Calculated properties

We ran r²SCAN on the bcc-Mo(110)/fcc-Ir(111) heterostructure (most stable of 3 small samples, stacked bottom to top, 14:15 surface unit cells, max. strain 1.1%, 11° twist between close-packed directions, the two interfacial planes randomly intermixed (~50% of atoms exchanged)) (remark: the mixing is imposed, and needn't be stable) and found that its shortest Mo-Ir distance (between the lower Mo and the upper Ir) is 2.54 Å.